{"formula": "bare Ru(0001) slab", "case": "H2 adsorbed on a full inhibitor layer of butanoic acid (bound by nPrCOOH → C4H7O2* + ½ H2; 6.3 per nm²), cell footprint 1.57 nm², gas pressure set to 10 Pa", "xc": "transition-state theory on optB88-vdW//r2SCAN+rVV10", "remark": "r2SCAN+rVV10 missed its lab check on layers' densities and losses", "log10(equilibrium coverage) of the molecularly adsorbed species at 250 °C, as a fraction of sites and with reactions neglected": -8.4}
{"formula": "a-SiO2 with an OH site density of 4.1 sites/nm²", "case": "HfCl4 adsorbed on a full inhibitor layer of benzoic acid (bound by PhCOOH + OH* → C7H5O2* + H2O; 3.4 per nm²), cell footprint 1.45 nm², gas pressure set to 10 Pa", "xc": "transition-state theory on rev-vdW-DF2//r2SCAN+rVV10", "remark": "not checked against measurements; one patch of a glass that a learned potential made; the slab has a lower form; with estimated vibrations", "log10(equilibrium coverage) of the molecularly adsorbed species at 250 °C, as a fraction of sites and with reactions neglected": -6.4}
{"formula": "bare (100) face of TiN", "case": "Mo(CO)6 adsorbed on a full inhibitor layer of 1-hexyne (bound by BuCCH → C6H9* + ½ H2; 5.6 per nm²), cell footprint 1.78 nm², gas pressure set to 10 Pa", "xc": "transition-state theory on r2SCAN+rVV10", "remark": "not checked against measurements; its electronic state is in doubt; with estimated vibrations", "log10(equilibrium coverage) of the molecularly adsorbed species at 250 °C, as a fraction of sites and with reactions neglected": -10.1}
{"formula": "bare amorphous HfO2", "case": "tetrakis(dimethylamido)hafnium adsorbed on a full inhibitor layer of aniline (bound by aniline → C6H6N* + H*; 1.7 per nm²), less one molecule per cell,, 1.19 nm² cell, gas at 10 Pa", "xc": "transition-state theory on optB88-vdW//r2SCAN+rVV10", "remark": "not checked against measurements; one patch of a glass that a learned potential made; the reference layer relaxed to a lower form; with estimated vibrations", "log10(equilibrium coverage) of the molecularly adsorbed species at 250 °C, as a fraction of sites and with reactions neglected": 0.0}
{"formula": "bare W(110)", "case": "W(CO)6 adsorbed on a full inhibitor layer of butanethiol (bound by BuSH → C4H9S* + ½ H2; 6.1 per nm²), 1.48 nm² cell, gas at 10 Pa", "xc": "transition-state theory on rev-vdW-DF2//r2SCAN+rVV10", "remark": "not checked against measurements; with estimated vibrations", "log10(equilibrium coverage) of the molecularly adsorbed species at 250 °C, as a fraction of sites and with reactions neglected": -10.8}
{"formula": "bare Mo(110) slab", "case": "Mo(CO)6 adsorbed on a full inhibitor layer of 3-hexyne (bound by hexyne → C6H9* + ½ H2; 3.3 per nm²), less one molecule per cell,, cell footprint 1.54 nm², gas pressure set to 10 Pa", "xc": "transition-state theory on rev-vdW-DF2//r2SCAN+rVV10", "remark": "not checked against measurements; with estimated vibrations", "log10(equilibrium coverage) of the molecularly adsorbed species at 250 °C, as a fraction of sites and with reactions neglected": -12.1}
{"formula": "Si(100)-(2×1), with one H on each dimer atom, carrying the product of Si-H* + MoCp2H2 → Si-MoH2(C5H5)* + CpH", "case": "H2 adsorbed, cell footprint 1.18 nm², gas pressure set to 10 Pa", "xc": "transition-state theory on rev-vdW-DF2//r2SCAN+rVV10", "remark": "not checked against measurements; the precursor's own reaction is doubtful", "log10(equilibrium coverage) of the molecularly adsorbed species at 250 °C, as a fraction of sites and with reactions neglected": -6.3}
{"formula": "bare Cu(111)", "case": "tricarbonyl(trimethylenemethane)ruthenium adsorbed on a full inhibitor layer of 1,2,4-triazole (bound by triazole → C2H2N3* + ½ H2; 5.4 per nm²), 1.48 nm² cell, gas at 10 Pa", "xc": "transition-state theory on optB88-vdW//r2SCAN+rVV10", "remark": "not checked against measurements; with estimated vibrations", "log10(equilibrium coverage) of the molecularly adsorbed species at 250 °C, as a fraction of sites and with reactions neglected": -8.9}
{"formula": "bare cubic TaN(100), distorted", "case": "tricarbonyl(2,3-dimethylbutadiene)ruthenium adsorbed, 1.54 nm² cell, gas at 10 Pa", "xc": "transition-state theory on optB88-vdW//r2SCAN+rVV10", "remark": "not checked against measurements; a structure isn't fully relaxed; includes a rearrangement of the surface; its electronic state is in doubt; the adsorbed molecule has a nearly broken bond; the ideal slab's distortion is peculiar to this cell", "log10(equilibrium coverage) of the molecularly adsorbed species at 250 °C, as a fraction of sites and with reactions neglected": 0.0}
{"formula": "disordered RuO2/Ru(0001) with 3.8 OH nm⁻², a stand-in for ruthenium's native oxide", "case": "MoCl5 adsorbed on a full inhibitor layer of acetylacetone (enol) (bound by Hacac + OH* → C5H7O2* + H2O; 2.5 per nm²), less one molecule per cell,, cell footprint 1.57 nm², gas pressure set to 10 Pa", "xc": "transition-state theory on r2SCAN+rVV10", "remark": "not checked against measurements; one patch of a glass that a learned potential made; with estimated vibrations", "log10(equilibrium coverage) of the molecularly adsorbed species at 400 °C, as a fraction of sites and with reactions neglected": 0.0}